Computed values

Within LC-ωPBE-D3(BJ)/SMD//B3LYP-D4, the aqueous cleavage of the Si-O bond of Si(OPO(OH)2)(OSiH3)2-OSiH3 (a cluster model of SiO2) by water (3 further explicit waters, in pure water, associative path) (remark: this method missed its lab check; in ωB97M-V/SMD it lies below a neighboring minimum, so is no barrier from that side) is found to have a Gibbs energy ΔG of transition state 3 (hydrogen transfer step) with respect to infinitely separated reactants at 25 °C of 32.1 kJ mol⁻¹.
Within ωB97M-V/SMD//B3LYP-D4, the aqueous cleavage of the Si-N bond of Si(OH)2-NH in the ring Si(OH)2NH(SiH2NH)3 (a cluster model of silicon nitride) by F⁻ (3 further explicit waters, etchant at 1 mol/L, associative path) (remark: this method missed its lab check) is found to have a Gibbs free energy of TS3 (Si-N bond cleavage and H transfer) relative to the separated reactants at 25 °C of 72.2 kJ mol⁻¹ and a ΔG$_{PC}$ relative to isolated reactants (T = 25 °C) of 6.4 kJ mol⁻¹.
Within PBE0-D3(BJ)/SMD//B3LYP-D4, the aqueous cleavage of the Si-H bond of SiH(SiH3)2-H (a cluster model of silicon) by OH⁻ (2 further explicit waters, etchant at 1 mol/L, associative path) (remark: this method missed its lab check; in ωB97M-V/SMD it lies below a neighboring minimum, so is no barrier from that side) is found to have a Gibbs energy ΔG of transition state 3 (hydrogen transfer step) with respect to infinitely separated reactants at 25 °C of 41.2 kJ mol⁻¹.
Within LC-ωPBE-D3(BJ)/SMD//B3LYP-D4, the cleavage of the Hf-O bond in Hf(OH)$_{3}$-OSi(OH)$_{3}$ (a model cluster for Hf silicate) by aqueous HCl (3 further explicit waters, etchant at 1 mol/L, its parts already together, a path on which the metal first binds the new group) (remark: this method missed its lab check; no saddle was found, so a constrained structure stands in for it; includes the metal's uptake of water; the metal may hold too few waters; forms with a further bridge, which can be much lower, were left out) is found to have a Gibbs free energy of TS3 (Hf-O bond cleavage) relative to the separated reactants at 25 °C of -13.3 kJ mol⁻¹.
the aqueous cleavage of the Ge-O bond of Ge(OH)F2-OGe(OH)3 (a cluster model of GeO2) by acid hydrolysis with H3O⁺ (3 further explicit waters, etchant at 1 mol/L, associative path) was studied in ωB97M-V/SMD//B3LYP-D4 (remark: this method missed its lab check; in ωB97M-V/SMD it lies below a neighboring minimum, so is no barrier from that side; probably too high, as the hydronium must stay beside the bond), where its Gibbs energy ΔG of transition state 3 (hydrogen transfer step) with respect to infinitely separated reactants at 25 °C equals 15.0 kJ mol⁻¹.
OH⁻-induced splitting of Si(OH)$_{3}$-NHCH$_{3}$ (SiCN model cluster) at its Si–N bond under aqueous conditions (3 further explicit waters, etchant at 1 mol/L, associative path) was studied in LC-ωPBE-D3(BJ)/SMD//B3LYP-D4 (remark: this method missed its lab check; in ωB97M-V/SMD it lies below a neighboring minimum, so is no barrier from that side), where its Gibbs energy ΔG of transition state 3 (hydrogen transfer step) with respect to infinitely separated reactants at 25 °C equals 2.9 kJ mol⁻¹.
the aqueous cleavage of the Si-N bond of SiH3-NHSiH3 (a cluster model of hydrogen-rich nitride or polysilazane) by F⁻ (3 further explicit waters, etchant at 1 mol/L, associative path) was studied in PBE0-D3(BJ)/SMD//B3LYP-D4 (remark: this method missed its lab check; no saddle was found, so a constrained structure stands in for it), where its Gibbs free energy of TS3 (Si-N bond cleavage) relative to the separated reactants at 25 °C equals 76.1 kJ mol⁻¹.
Within PBE0-D3(BJ)/SMD//B3LYP-D4, HF$_{2}$⁻-induced splitting of Si(OH)F$_{2}$-OSiH$_{3}$ (SiO$_{2}$ model cluster) at its Si–O bond under aqueous conditions (4 further explicit waters, etchant at 1 mol/L, associative path) (remark: this method missed its lab check; in ωB97M-V/SMD it lies below a neighboring minimum, so is no barrier from that side) is found to have a Gibbs energy ΔG of transition state 3 (hydrogen transfer step) with respect to infinitely separated reactants at 25 °C of 2.2 kJ mol⁻¹.
the aqueous cleavage of the Ti-N bond of Ti(NH2)3-NHTi(NH2)3 (a cluster model of a nitrogen-rich nitride of Ti) by HF with H3O⁺ (3 further explicit waters, etchant at 1 mol/L, its parts already together, a path on which the metal first binds the new group) was studied in LC-ωPBE-D3(BJ)/SMD//B3LYP-D4 (remark: this method missed its lab check; the vibrations don't confirm a saddle; includes the metal's uptake of water; the metal may hold too few waters; forms with a further bridge, which can be much lower, were left out), where its Gibbs free energy of TS3 (Ti-N bond cleavage) relative to the separated reactants at 25 °C equals -478.8 kJ mol⁻¹.
Within ωB97M-V/C-PCM//B3LYP-D4, aqueous-phase Si–H scission by OH⁻ in the SiH$_{2}$(SiH$_{3}$)-H cluster model of Si (3 further explicit waters, etchant at 1 mol/L, associative path) (remark: this method missed its lab check; in ωB97M-V/SMD it lies below a neighboring minimum, so is no barrier from that side) is found to have a Gibbs energy ΔG of transition state 3 (hydrogen transfer step) with respect to infinitely separated reactants at 25 °C of 51.7 kJ mol⁻¹.
Within ωB97M-V/SMD//B3LYP-D4, the aqueous cleavage of the Sn-O bond of Sn(OH)3-OZn(OH)(H2O)2 (a cluster model of an oxide of In, Ga, Zn or Sn, such as IGZO or ITO) by HF with H3O⁺ (3 further explicit waters, etchant at 1 mol/L, its parts already together, a path on which the metal first binds the new group) (remark: this method missed its lab check; in ωB97M-V/SMD it lies below a neighboring minimum, so is no barrier from that side; includes the metal's uptake of water; the metal may hold too few waters; forms with a further bridge, which can be much lower, were left out) is found to have a Gibbs free energy of TS3 (Sn-O bond cleavage) relative to the separated reactants at 25 °C of -151.7 kJ mol⁻¹.
Within ωB97M-V/C-PCM//B3LYP-D4, the aqueous cleavage of the Ge-O bond of GeF3-OSiH3 (a cluster model of SiGe's oxide) by H3PO4 (3 further explicit waters, etchant at 1 mol/L, associative path) (remark: this method missed its lab check; in ωB97M-V/SMD it lies below a neighboring minimum, so is no barrier from that side) is found to have a Gibbs energy ΔG of transition state 3 (hydrogen transfer step) with respect to infinitely separated reactants at 25 °C of -42.2 kJ mol⁻¹.